LDA run on NaLaSn₂O₆ in Fm3̄m, under an applied pressure of 2.5 GPa (remark: doubtful) finished: hole mass (harmonic mean over directions) = 1.129 m_e
RPBE run on PbSi₅C₆ in P31m finished: hole mass (harmonic mean over directions) = 0.611 m_e
PBE+D3(BJ) run on MoSeTe in P-6m2, +1.5% biaxial strain in the (0001) plane, other dimensions held finished: hole mass (harmonic mean over directions) = 0.977 m_e, energy relative to the unstrained cell = 5.357 meV/atom, mean in-plane stress, positive in tension = 2.757 GPa
PBEsol run on mullite-type Bi₂Al₄O₉, -1.5% (001) biaxial strain finished: hole mass (harmonic mean over directions) = 1.895 m_e, energy relative to the unstrained cell = 4.415 meV/atom, mean in-plane stress, positive in tension = -3.711 GPa
r2SCAN run on Sr3GeSe4 in Pm-3m finished: hole mass (harmonic mean over directions) = 0.159 m_e
r2SCAN run on BaPbTi2O6 in P4/mmm (remark: doubtful) finished: hole mass (harmonic mean over directions) = 1.099 m_e
PBEsol run on BaCaH₄ in Pmn2₁ finished: hole mass (harmonic mean over directions) = 1.075 m_e, shear modulus (Hill average) = 19.21 GPa, Young's modulus (Hill average) = 49.07 GPa, Poisson's ratio (Hill average) = 0.277, longitudinal speed of sound in a polycrystal = 4.239 km/s
AM05 run on AlGa₃N₄ in P3m1, -0.75% uniaxial strain parallel to [112̄0] finished: hole mass (harmonic mean over directions) = 0.509 m_e, energy relative to the unstrained cell = 0.563 meV/atom, uniaxial stress, positive in tension = -2.179 GPa